{"compound": "Rh2Sb", "space_group": "Fm-3m", "method": "PBEsol", "mean density of states in a window of roughly ±0.2 eV centred on E_F [states/eV per atom]": 0.409, "average Fermi velocity [10⁵ m/s]": 7.146, "Hill shear modulus [GPa]": 56.92, "modulus of elasticity (Hill average) [GPa]": 154.7, "elastic constant C11 [GPa]": 269.1, "elastic constant C12 [GPa]": 139.4}
{"compound": "TiGeC2", "space_group": "P63mc", "system": "at the lattice parameters of TiSiC2", "method": "LDA", "theoretical E_g [eV]": 1.12}
{"compound": "Ni2AlFe intermetallic", "space_group": "P4/mmm", "method": "PET-OMat-S (machine-learned potential)", "formation energy [eV per atom]": -0.31}
{"compound": "Mg2PtO4", "space_group": "Imma", "system": "-2.25% uniaxial strain along [001], other dimensions held", "method": "LDA", "theoretical E_g [eV]": 1.05}
{"compound": "strontium vanadium iron oxide Sr6V3FeO14", "space_group": "Amm2", "method": "r²SCAN", "magnetic moment [μB per atom]": 0.29}
{"compound": "cotunnite-type calcium difluoride", "system": "uniaxially strained by -2% along [010]", "method": "r²SCAN", "electron effective mass m* [mₑ]": 1.30}
{"compound": "bismuth ruthenium oxide BiRuO3", "space_group": "R3c", "system": "biaxially strained by -3% in the (0001) plane", "method": "PBE", "theoretical E_g [eV]": 0.00}
{"compound": "Cd3Zn3S5Se", "space_group": "Pmm2", "method": "SevenNet-0 (machine-learned potential)", "V/N [Å³ per atom]": 19.3}
{"compound": "LiMnO2 (lithium manganese dioxide)", "space_group": "Fddd", "system": "(001) biaxial strain, ε_∥ = -2.25%, ε_⊥ = 0", "method": "PBEsol", "magnetic moment [μB per atom]": 0.00}
{"compound": "zirconium molybdenum nitride ZrMoN2", "space_group": "P-6m2", "system": "uniaxially strained by +1% along [1-100]", "method": "LDA", "mean density of states in a window of roughly ±0.2 eV centred on E_F [states/eV per atom]": 0.541, "average Fermi velocity [10⁵ m/s]": 2.799, "E_strained − E_unstrained [meV atom⁻¹]": 1.244, "uniaxial stress (+ tensile, − compressive) [GPa]": 3.591}
{"compound": "AlB2P2As", "space_group": "I-4m2", "method": "PET-OMAD-S (machine-learned potential)", "lowest zone-center optical phonon frequency (negative if imaginary) [cm^-1]": 144.6}
{"compound": "GeSi2N4", "space_group": "P21/m", "system": "biaxially strained by -0.8% in the (001) plane", "method": "GFN1-xTB (tight binding)", "E_strained − E_unstrained [meV atom⁻¹]": 1.447, "⟨σ_∥⟩ (tension positive) [GPa]": -2.466}
{"compound": "CaCO3 (calcium carbonate)", "space_group": "Pnma", "method": "PBE", "remark": "doubtful", "directional harmonic mean hole mass ⟨1/m_h*⟩⁻¹ [mₑ]": 2.870}
{"compound": "HfZrO3Se", "space_group": "Pmm2", "method": "PBE", "remark": "doubtful: it relaxed to a cell whose proportions differ from the given one's by over 8%", "electron effective mass m* [mₑ]": 0.82}
{"compound": "TiS2", "space_group": "P-3m1", "method": "PBE+D3(BJ)", "mean density of states in a window of roughly ±0.2 eV centred on E_F [states/eV per atom]": 0.176, "average Fermi velocity [10⁵ m/s]": 3.338, "Hill shear modulus [GPa]": 36.33, "modulus of elasticity (Hill average) [GPa]": 86.84, "ΔE (vs. Fd-3m phase) [meV atom⁻¹]": -19.29, "polycrystalline Poisson's ratio ν (Hill average)": 0.195}
{"compound": "Au5PdSn6 intermetallic", "space_group": "P-3m1", "method": "SevenNet-0 (machine-learned potential)", "remark": "without LO-TO splitting", "highest phonon wavenumber at q = 0 (without LO–TO splitting) [cm^-1]": 130}